HISS gives oxygen vacancy near the a-Al2O3/a-SiO2 interface (2.6 Å into the amorphous Al2O3 from interface 1) (remark: one site in one model; a metastable level in HSE06; includes a wider rearrangement of the stack; a lower structure may be missing; the same calculation in HSE06 missed its lab check) a +2/+1 trap level above the valence band edge of amorphous Al2O3 of 4.94 eV.